Task: estimate the r2SCAN+U result for Ga2Mo3O12 in Ia-3d.
Answer: shear modulus 32 GPa and Young's modulus 83 GPa

Q: What does r2SCAN give for Ca4Al6S13 in I-43m, no. 217?
A: The formation energy is -1.59 eV per atom.

Q: What does r2SCAN+rVV10 give for Ta10S21 in Pmma, no. 51?
A: The mean surface energy of the equilibrium shape is 0.64 J/m², the share of the equilibrium shape on its main form of face is 40 %, the flatness of the equilibrium shape is 1.32, the elongation of the equilibrium shape is 1.26, the sphericity of the equilibrium shape is 0.84 and the formation energy of a 5 nm particle is -1.039 eV per atom.

Q: What does r2SCAN+rVV10 give for Bi6Te2S in P-3m1, no. 164?
A: The formation energy is -0.18 eV per atom.

Task: estimate the r2SCAN result for WMn4Sn4 in C2/m, no. 12.
Answer: formation energy 0.11 eV per atom

Q: What does r2SCAN+rVV10 give for AlGeTe in R-3m, no. 166?
A: The shear modulus is 21 GPa and the Young's modulus is 52 GPa.

Q: What does r2SCAN+rVV10 give for K2SrB3CN2 in C2?
A: The density is 1.77 g/cm³, the cohesive energy is 5.13 eV/atom and the states at Fermi level is 0.225 per eV per atom.

Task: estimate the r2SCAN result for Sc2Co3Ge in P6_3/mmc, no. 194.
Answer: volume 14.4 Å³ per atom

Task: estimate the r2SCAN+rVV10 result for CsNb3SnSb4 in P6/mmm, no. 191.
Answer: formation energy -0.38 eV per atom

Q: What does HSE06 give for Mn2MoN3 in P6_3/mmc, no. 194?
A: The calculated band gap is 0.00 eV.

Q: What does r2SCAN give for GaTa3Se6 in P6322?
A: The density is 7.47 g/cm³, the energy above competing phases is 33 meV/atom, the cohesive energy is 5.02 eV/atom and the states at Fermi level is 0.47 per eV per atom.

Q: What does r2SCAN give for LaPd4AuSi in P4/mmm?
A: The calculated band gap is 0.00 eV.

Task: estimate the r2SCAN+rVV10 result for (CO2)(PF5)2 in R-3m, no. 166.
Answer: hole self-trapping energy 1.49 eV and depth of the self-trapped hole's level 5.27 eV

Task: estimate the r2SCAN result for Nd3Cu3Sb4 in I-43d, no. 220.
Answer: volume 23.2 Å³ per atom

Q: What does r2SCAN+U, with faces that a learned potential relaxed and DFT didn't give for Zn4Fe2O7 in P2_1/m, no. 11?
A: The formation energy of a 5 nm particle, from slabs that a learned potential relaxed and DFT didn't is -1.455 eV per atom.

Q: What does r2SCAN+rVV10 give for Ti3Sn3Os2O16 in Pmm2?
A: The density is 7.07 g/cm³ and the cohesive energy is 5.90 eV/atom.

Task: estimate the r2SCAN result for the (12-2) surface of Mg11BeSi12As24 in P1.
Answer: surface energy 0.74 J/m²

Q: What does r2SCAN+rVV10 give for Sc5AsS4 in Immm?
A: The bulk modulus is 105 GPa.

Task: estimate the HSE06 result for Ga8BiAs7 in F-43m, no. 216.
Answer: calculated band gap with spin-orbit coupling 0.33 eV

Task: estimate the r2SCAN+rVV10 result for CsCl-type MgRh in Pm-3m.
Answer: density 7.23 g/cm³, energy above competing phases -58 meV/atom, cohesive energy 4.26 eV/atom and states at Fermi level 0.44 per eV per atom

Q: What does r2SCAN give for Y10Pt5Bi in I422?
A: The volume is 25.4 Å³ per atom.

Q: What does r2SCAN, averaged at 300 K, over all directions give for GaOF in Pnma, no. 62?
A: The mean hole mass is 2.14 mₑ.

Task: estimate the r2SCAN result for a neutral O monovacancy (v_O) in K16BiV15O48 in Pm, no. 6.
Answer: change of the net moment by a vacancy 0.00 μB

Task: estimate the r2SCAN+rVV10 result for Cs2ThSb2 in Ibam, no. 72.
Answer: volume 52.6 Å³ per atom

Q: What does r2SCAN give for the Sc2ZrS4(100) surface in I4/mmm, no. 139?
A: The work function is 3.60 eV.

Task: estimate the r2SCAN+rVV10 result for Au2TlSn2 in I4/mmm.
Answer: volume 25.5 Å³ per atom

Task: estimate the r2SCAN result for TbFeB4 in Pbam.
Answer: formation energy -0.59 eV per atom

Q: What does r2SCAN+rVV10 give for SrCd2As2 in P-3m1, no. 164?
A: The shear modulus is 33 GPa and the Young's modulus is 82 GPa.

Task: estimate the r2SCAN result for the Ag3Zn4(11-20) surface in P6_3/m, no. 176.
Answer: surface energy 0.92 J/m²

Q: What does r2SCAN give for H7Si14C14O3 in R-3, no. 148?
A: The calculated band gap is 3.56 eV.

Q: What does an optimally tuned hybrid with spin-orbit coupling give for BaH2S4 in P2_1, no. 4?
A: The calculated band gap is 3.48 eV.

Task: estimate the r2SCAN result for the (210) surface of NbW2B in P42/n.
Answer: surface energy 3.26 J/m²